Simulation summary

1. O<sub>3</sub> on (111)-oriented iridium with a preadsorbed MeCp density of 1.9 × 10¹⁴ cm⁻², cell cross-section 1.61 nm^2: rev-vdW-DF2 (remark: includes a transfer of charge that depends on the cell, and is probably overstated; an adsorbed state may be short-lived; only a state on top of the layer, and a chemisorbed one may have been missed; it may split as it lands) d<sub>max</sub>(O-O) within the adsorbate 1.33 Å